Calculated properties

crystal; symmetry; method; net magnetization [μB/atom]
LiAgCrF6; C2, no. 5; r²SCAN+U; 0.22
SrSiB2O6; C2/c, no. 15; PBE; 0.00
AlO(OH); Cmc21; r2SCAN; 0.00
Li3Cr5MoF18; P321, no. 150; r²SCAN+U; 0.56